{"formula": "Sc3Zn3In2", "sg": "Cmcm", "xc": "r2SCAN", "ω_p [eV]": 3.01, "root mean square (RMS) electron velocity on the Fermi surface [×10⁵ m/s]": 3.18, "electrical resistivity times electron MFP [×10⁻¹⁶ Ω m²]": 18.6, "lowest Drude plasma frequency [eV]": 2.85, "ω_p,max [eV]": 3.15, "resistivity × MFP along the best axis [×10⁻¹⁶ Ω m²]": 16.7}